1. CHf$_8$N$_5$ [Cm]: LDA DOS near E$_F$ (about ±0.4 eV) 0.474 states/eV per atom
2. AuCu$_3$O$_8$Rb$_4$ [Cm]: PBEsol (remark: doubtful: it relaxed to a cell whose proportions differ from the given one's by over 8%) conduction-band effective mass 1.52 m_0
3. Al$_5$Co$_2$Ta [I4/mmm], $\mathrm{V_{Ta}}^{0}$, vs. pure elements, 40 atoms/cell: LDA (remark: doubtful: it includes the strain energy of another functional's geometry) E$_f$ 1.48 eV
4. Ag$_5$Ba$_2$LaS$_6$ [C2/m], $\mathrm{Br_{S}}$ (next to 5 Ag), 1 out of 12: HSE06 (remark: doubtful: it includes the strain energy of another functional's geometry) energy of substitution 0.97 eV
5. AuCo$_2$Sn [Pmmm], $\mathrm{In_{Au}}$, 25% In doping, +1% biaxial strain in the (100) plane ({110} in the parent tetragonal cell): AM05 DOS near E$_F$ (about ±0.4 eV) 1.162 states/eV per atom, spin polarization P close to the Fermi level -27.59 %, net spin magnetisation per cell 2.428 Bohr magnetons, largest local spin magnetic moment μ$_{spin}$ 0.343 Bohr magnetons
6. (11$\bar{2}$0)-oriented O$_6$PtSrW surface [P312], d$_{slab}$ = 5.2 Å: HSE06 (remark: doubtful: a missing or small moment may come from starting with too little spin, or none) electron affinity (EA) 5.29 eV
7. Al$_4$Co$_2$Cu [I4/mmm]: EAM (force field) average volume per atom 14.2 A^3/atom
8. MoS$_8$TaV$_2$ [Imm2]: rev-vdW-DF2 formation energy -1.07 eV/atom
9. (010)-oriented Ir$_3$MgY$_3$Zn$_2$ surface [Amm2], d$_{slab}$ = 18.3 Å: PET-MAD-S 1.6 (machine-learned potential) specific surface energy 1.55 J/m2
10. (11$\bar{2}$0)-oriented BeTe$_3$Zn$_2$ surface [P3m1], d$_{slab}$ = 6.3 Å: PBEsol calculated direct gap E$_g$,dir 1.759 eV
11. GaO$_3$Si [P$\bar{3}$1m]: HSEsol calculated E$_{gap}$ 5.33 eV
12. IrCo2NiGa4 [R-3m], (11-20) surface, 6.2 Å film: r²SCAN average nearest-neighbour interatomic distance 2.474 Å, film thickness measured between the outermost atomic centers 4.394 Å, shortest interatomic contact 2.430 Å
13. Cd5S3Se2 [C2]: HSE06 unit cell dimension a 13.38 Å, lattice constant b 5.989 Å, c-axis lattice parameter 9.463 Å
14. CoFe$_6$Si [P4/mmm], $\mathrm{Al_{Si}}$, 1 out of 4: PET-OMat-S (machine-learned potential) energy of substitution 0.34 eV
15. CuPN2 [I-42d], Pt substituting for Cu, 1 in 8: HSE06 energy of substitution 2.66 eV
16. Hf6InAl [P4/mmm]: PBEsol DOS near E$_F$ (about ±0.4 eV) 0.796 states/eV per atom